Calculated properties

Q: What does RPBE give for a single Bi adatom at a triangular-microfacet step edge (B step) on the (111) face of Cu (remark: the same calculation in r2SCAN+rVV10 missed its lab check on metal adatoms)?
A: The adsorption energy at the step foot, relative to the free atom (negative = bound) is -2.966 eV.